Simulation summary

1. C1 Nb1 Ta1 (space group P3m1), +4.5% biaxial strain in the (10-10) plane, other dimensions held: DFT-PBEsol total energy per atom referenced to zero strain 91.80 meV per atom, average in-plane stress (σ$_{xx}$ + σ$_{yy}$)/2 (tensile > 0) 21.46 GPa
2. Mg1 S6 Zn5 (space group Cm), +1% uniaxial strain along [001]: DFT-PBE total energy per atom referenced to zero strain 0.396 meV per atom, axial stress under uniaxial loading (tensile positive) 0.710 GPa
3. Ag5 O6 Pb2 (space group P-31m), -3.6% uniaxial strain along [0001]: PET-OMat-S (machine-learned potential) total energy per atom referenced to zero strain 7.336 meV per atom, axial stress under uniaxial loading (tensile positive) -3.981 GPa
4. Ga3 In5 P3 Sb5 (space group Pm), +2.4% biaxial strain in the (100) plane: DFT (r2SCAN) total energy per atom referenced to zero strain 8.724 meV per atom, average in-plane stress (σ$_{xx}$ + σ$_{yy}$)/2 (tensile > 0) 2.022 GPa
5. beta-Si3N4 (space group P63/m), -0.8% biaxial strain in the (0001) plane: DFT-PBE (remark: doubtful: it includes the strain energy of another functional's geometry) total energy per atom referenced to zero strain 9.822 meV per atom
6. ScTaB2 (space group Pmn21), +1.5% biaxial strain in the (010) plane: PET-OMat-S (machine-learned potential) total energy per atom referenced to zero strain 7.660 meV per atom, average in-plane stress (σ$_{xx}$ + σ$_{yy}$)/2 (tensile > 0) 6.448 GPa
7. Hf1 O6 Pb2 Ti1 (space group Fm-3m), -0.75% biaxial strain in the (001) plane: PET-MAD-S 1.6+D3(BJ) (machine-learned potential) total energy per atom referenced to zero strain 1.700 meV per atom, average in-plane stress (σ$_{xx}$ + σ$_{yy}$)/2 (tensile > 0) -2.821 GPa
8. Al2 C2 Mo3 Ti1 (space group P3m1), +1% uniaxial strain along [0001]: DFT-PBEsol total energy per atom referenced to zero strain 1.071 meV per atom, axial stress under uniaxial loading (tensile positive) 2.665 GPa
9. Al1 Ga2 O6 Sc1 (space group P1), +1% biaxial strain in the (100) plane: PET-OMAD-S+D3(BJ) (machine-learned potential) total energy per atom referenced to zero strain 1.451 meV per atom, average in-plane stress (σ$_{xx}$ + σ$_{yy}$)/2 (tensile > 0) 2.171 GPa
10. Ga1 Sb1 Se3, 2D sheet, +1% biaxial strain in its plane: DFT-PBE total energy per atom referenced to zero strain 1.808 meV per atom, average in-plane stress σ$_{2D}$ (+ tensile, − compressive) 1.361 N/m
11. beta-Y$_{2}$Si$_{2}$O$_{7}$ (space group C2/m), +2.25% shear strain between [010] and [100]: DFT (r2SCAN) (remark: doubtful: it includes the strain energy of another functional's geometry) total energy per atom referenced to zero strain 1.123 meV per atom
12. Ge1 Pb4 Se1 Te4 (space group R3m), +1.6% biaxial strain in the (0001) plane: MACE-MPA-0 (machine-learned potential) total energy per atom referenced to zero strain 2.716 meV per atom, average in-plane stress (σ$_{xx}$ + σ$_{yy}$)/2 (tensile > 0) 0.820 GPa
13. Cd1 S3 Zn2 (space group P3m1), -1.2% biaxial strain in the (0001) plane: DFT (LDA) total energy per atom referenced to zero strain 2.600 meV per atom, average in-plane stress (σ$_{xx}$ + σ$_{yy}$)/2 (tensile > 0) -1.698 GPa
14. Mo2Se3Te (space group Imm2), -1.5% biaxial strain in the (010) plane: r2SCAN+D3(BJ) total energy per atom referenced to zero strain 6.674 meV per atom, average in-plane stress (σ$_{xx}$ + σ$_{yy}$)/2 (tensile > 0) -3.212 GPa
15. Cs4 S4 Se1 (space group P-43m), +1.5% biaxial strain in the (111) plane: DFT-PBEsol total energy per atom referenced to zero strain 0.963 meV per atom, average in-plane stress (σ$_{xx}$ + σ$_{yy}$)/2 (tensile > 0) 0.295 GPa
16. O5 Ta2 (space group Cmmm), +0.8% biaxial strain in the (001) plane: DFT-PBEsol total energy per atom referenced to zero strain 3.179 meV per atom, average in-plane stress (σ$_{xx}$ + σ$_{yy}$)/2 (tensile > 0) 4.533 GPa
17. As3 Ga2 In1 (space group Imm2), +0.5% biaxial strain in the (010) plane: GFN1-xTB (tight binding) total energy per atom referenced to zero strain 0.401 meV per atom, average in-plane stress (σ$_{xx}$ + σ$_{yy}$)/2 (tensile > 0) 0.530 GPa
18. Mo1 Se1 Te1 (space group P-6m2), -0.75% biaxial strain in the (0001) plane: PBE+D3(BJ) total energy per atom referenced to zero strain 1.600 meV per atom, average in-plane stress (σ$_{xx}$ + σ$_{yy}$)/2 (tensile > 0) -1.468 GPa
19. PbSn4Te5 (space group I4/mmm), +2% uniaxial strain along [100]: PET-MAD-S 1.6 (machine-learned potential) total energy per atom referenced to zero strain 1.482 meV per atom, axial stress under uniaxial loading (tensile positive) 0.719 GPa
20. Cs2SnBr3I3 (space group R3m), +2% biaxial strain in the (11-20) plane: DFT (r2SCAN) total energy per atom referenced to zero strain 1.852 meV per atom, average in-plane stress (σ$_{xx}$ + σ$_{yy}$)/2 (tensile > 0) 0.372 GPa
21. diamond (C), +3% biaxial strain in the (110) plane: DFT-PBE total energy per atom referenced to zero strain 35.35 meV per atom, average in-plane stress (σ$_{xx}$ + σ$_{yy}$)/2 (tensile > 0) 32.13 GPa
22. Bi2 Te3 (space group R-3m), +2.4% biaxial strain in the (0001) plane, other dimensions held: PBE+D3(BJ) total energy per atom referenced to zero strain 10.60 meV per atom, average in-plane stress (σ$_{xx}$ + σ$_{yy}$)/2 (tensile > 0) 1.995 GPa
23. MoWS2Te2 (space group P-6m2), -0.75% biaxial strain in the (0001) plane: MACE-MPA-0+D3(BJ) (machine-learned potential) total energy per atom referenced to zero strain 1.243 meV per atom, average in-plane stress (σ$_{xx}$ + σ$_{yy}$)/2 (tensile > 0) -1.303 GPa
24. H2 Mg1 Mo1 O5 (space group P-1), +2% uniaxial strain along [001]: MACE-MPA-0+D3(BJ) (machine-learned potential) total energy per atom referenced to zero strain 1.375 meV per atom, axial stress under uniaxial loading (tensile positive) 1.782 GPa